Simulation summary

Calculations on zinc-blende CdTe (uniaxially strained by +3.6% along [001]) with rSCAN yield a min. optical phonon freq. at Γ (imag. as negative) of 133.3 cm^-1.
Calculations on Cd2InPO2 [I4/mmm] with MACE-MPA-0 (machine-learned potential) yield a min. optical phonon freq. at Γ (imag. as negative) of -117.5 cm^-1.
Calculations on ThVB4 [Cmmm] with r2SCAN yield a min. optical phonon freq. at Γ (imag. as negative) of 135.1 cm^-1.
Calculations on HfGe2SiO8 [Pmmm] with PBE yield a min. optical phonon freq. at Γ (imag. as negative) of 88.80 cm^-1.
With PBE, we obtain for ScAlN2 [P4/mmm] (-0.8% isotropic strain within the (110) plane) a min. optical phonon freq. at Γ (imag. as negative) of 135.2 cm^-1.
With SevenNet-0 (machine-learned potential), we obtain for TiAgAl2 [P4/mmm] (at 3 GPa) a min. optical phonon freq. at Γ (imag. as negative) of 99.88 cm^-1.
Calculations on TiHfMoSi6 [P2] with PET-MAD-S 1.6 (machine-learned potential) yield a min. optical phonon freq. at Γ (imag. as negative) of 133.6 cm^-1.
Calculations on YPtBi [F-43m] (-4.5% biaxial strain in the (111) plane) with LDA yield a min. optical phonon freq. at Γ (imag. as negative) of 124.4 cm^-1.
With PBEsol, we obtain for 2H-SiC a min. optical phonon freq. at Γ (imag. as negative) of 253.3 cm^-1 and a mean high-frequency relative permittivity of 7.157. In the lab, it shows an electronic permittivity of 6.51 (2H, in the basal plane).
Calculations on RbN2 [I4/mmm] ((100) biaxial strain, ε∥ = +1.5%, ε⊥ = 0) with r2SCAN yield a min. optical phonon freq. at Γ (imag. as negative) of 164.0 cm^-1.
With PBE, we obtain for NiAl [P4/mmm] (in the TiAl lattice) a min. optical phonon freq. at Γ (imag. as negative) of 36.48 cm^-1.
With LAK, we obtain for KNbO3 [Pm-3m] a min. optical phonon freq. at Γ (imag. as negative) of -280.5 cm^-1.
With PBE, we obtain for KNaCl2 [R-3m] a min. optical phonon freq. at Γ (imag. as negative) of 103.9 cm^-1.
Calculations on HfAl [P4/mmm] with r2SCAN yield a min. optical phonon freq. at Γ (imag. as negative) of 236.2 cm^-1.
Calculations on Ca2TiSnO6 [P4/mmm] with SevenNet-l3i5+D3(BJ) (machine-learned potential) yield a min. optical phonon freq. at Γ (imag. as negative) of -155.9 cm^-1.
Calculations on Ge2Si3O10 [C2] with rigid-ion Morse (force field) yield a min. optical phonon freq. at Γ (imag. as negative) of 38.55 cm^-1.